{"formula": "N1 Na2 Nb1 O6", "sg": "#155", "xc": "DFT-PBEsol", "lattice constant a [Å]": 5.580, "lattice constant c [Å]": 16.09, "density [g/cm³]": 2.858, "mean distance to the nearest neighbour [Å]": 1.674}